DFT results

BiNiO3 in Pm-3m
functional: LDA+SOC
remark: doubtful: it includes the strain energy of another functional's geometry
relative energy vs. the R-3c polymorph: 75.21 meV atom⁻¹

V₃FeAl₂C₂ in P3m1, no. 156, ε_biax = -1% in the (0001) plane
functional: GGA-PBEsol
V/N: 11 Å3/atom

C₈H₁₂ in C2/c, no. 15
functional: HSE06+D3(BJ)
computed E_gap: 7.1 eV

BAl₃PSb₃ in R3m, no. 160
functional: r²SCAN
electronic DOS in a window of about ±0.2 eV centered on the Fermi energy: 0.081 states/eV per atom

MoSn2 in P6222
functional: GGA-PBEsol
E_form: -0.1 eV per atom

Cr3Fe2Pt in P3m1
functional: MACE-MPA-0 (machine-learned potential)
E_form: 0.2 eV per atom

Nb₃Co₂NiSi₃ in P3m1, no. 156, under uniaxial strain of +2% in the [0001] direction, other dimensions fixed
functional: r²SCAN
optical reflectivity at a wavelength of 589 nm: 50.38 %
refractive index at a wavelength of 589 nm: 4.949
k (589 nm): 2.123
refractive index at a wavelength of 193 nm: 1.498
k (193 nm): 2.564

Hf₅Fe in C2/m, no. 12
functional: GGA-PBEsol
electronic DOS in a window of about ±0.2 eV centered on the Fermi energy: 1.076 states/eV per atom

CuZr₂Sb₃ in P-4m2, no. 115
functional: HSE
C33: 174.2 GPa
C44: 40.81 GPa
νH: 0.278
polycrystalline longitudinal sound velocity: 4.685 km s⁻¹
polycrystalline transverse sound velocity: 2.598 km s⁻¹
Debye temperature from elastic constants: 307.7 K

Hf₄WC₂N₃ in I4mm, no. 107
functional: SevenNet-l3i5 (machine-learned potential)
V/N: 12 Å3/atom

RbBiS₂ in R3m, no. 160
functional: WC
E_form: -0.8 eV per atom

AgCuCd₄ in C2/m, no. 12
functional: r²SCAN
Cd-site bond length averaged over the 12 nearest neighbours: 3.015 angstrom